DFT results

rhombohedral La₂AlGaO₆ (lanthanum aluminum gallium oxide) (space group No. 148)
functional: HSE06
density: 6.925 g/cm^3
average nearest-neighbour interatomic distance: 2.018 Å
a-axis length: 5.442 Å
lattice constant c: 13.20 Å
avg. NN distance at the Al site (6 neighbors): 1.904 Å

tetragonal ZnCu₂GeTe₄ (space group No. 121)
functional: LDA
remark: doubtful: it includes the strain energy of another functional's geometry
enthalpy of formation: -0.1 eV/atom